Computed values

- the reaction CH3CH2I* → CH2CH2I* + H* on Rh(111) precovered with 1.9 acac per nm², 1.57 nm² cell, acac: acetylacetonate: rev-vdW-DF2 (remark: this method missed its lab check on clean surfaces' barriers; the clean surface's cell may differ in width) energy of the transition state less that on the clean surface, both relative to the gas 0.91 eV
- cleavage of CH3CH2I* into CH2CH2I* and H* on the (0001) face of ruthenium predosed with 3.1 Me-amd per square nanometre, 1.59 nm² cell, Me-amd: N,N'-dimethylacetamidinate: rev-vdW-DF2 (remark: this method missed its lab check on clean surfaces' barriers; only an estimate, as no saddle converged; a reactant or product has no intact minimum; the clean surface's cell may differ in width; the clean surface's value is doubtful; further bonds break past the saddle) energy of the transition state less that on the clean surface, both relative to the gas 1.47 eV
- SiH3Cl(ad) → SiH2Cl(ad) + H(ad) on Ni/Si-terminated NiSi(111) precovered with 6.9 × 10¹⁴ Cl atoms/cm², 1.16 nm² cell: optB88-vdW//rev-vdW-DF2 (remark: the same calculation in rev-vdW-DF2 missed its lab check on clean surfaces' barriers; the clean surface's value is doubtful; it binds differently on the clean surface) energy of the transition state less that on the clean surface, both relative to the gas 0.50 eV
- the reaction SiH3CH3* → CH3* + SiH3* on Si-terminated PtSi(011) (axes b < a < c) precovered with 6.3 Cl per nm², 1.58 nm² cell: rev-vdW-DF2 (remark: this method missed its lab check on clean surfaces' barriers; only an estimate, as no saddle converged; it binds differently on the clean surface) energy of the transition state less that on the clean surface, both relative to the gas 0.94 eV
- Al(CH3)2Cl(ads) → Al(CH3)2(ads) + Cl(ads) on Al-terminated RuAl(100), CH3-precovered at 6.5 nm⁻², 1.07 nm² cell: r2SCAN+rVV10//rev-vdW-DF2 (remark: the same calculation in rev-vdW-DF2 missed its lab check on clean surfaces' barriers; the saddle has no imaginary mode on a rigid slab; the layer rearranges into a higher form than its reference, and a lower one may exist; it binds differently on the clean surface) energy of the transition state less that on the clean surface, both relative to the gas 1.63 eV
- dissociation of adsorbed H2O2 into adsorbed OOH and H on CO-precovered Mo(110) (12.5 CO per nm²), 1.12 nm² cell: r2SCAN+rVV10//rev-vdW-DF2 (remark: the same calculation in rev-vdW-DF2 missed its lab check on clean surfaces' barriers; the barrier may be far too high, as the path may not begin at the reactant's lowest pose; only an estimate, as no saddle converged; a reactant or product has no intact minimum; the clean surface's value is doubtful) energy of the transition state less that on the clean surface, both relative to the gas 0.50 eV
- reaction Ni(CH2CHCH2)(Cp)* → Ni(CH2CHCH)(Cp)* + H* on Si-terminated NiSi2(111) precovered with 5.2 I per nm², 1.15 nm² cell: RPBE//rev-vdW-DF2 (remark: the barrier may be too high, as the path starts above the reactants' lowest state; the barrier may be too low, as DFT didn't follow the whole path; it binds differently on the clean surface) energy of the transition state less that on the clean surface, both relative to the gas 0.93 eV
- SiH2Cl2* ⟶ SiH2Cl* + Cl* on a 3.4 nm⁻² EtCp-precovered, Si-terminated CoSi2(111) surface, 1.49 nm² cell: optB88-vdW//rev-vdW-DF2 (remark: the same calculation in rev-vdW-DF2 missed its lab check on clean surfaces' barriers; the layer has a lower arrangement that the search missed; the clean surface was searched harder than the layer; only an estimate, as no saddle converged; the clean surface's cell may differ in width) energy of the transition state less that on the clean surface, both relative to the gas 1.23 eV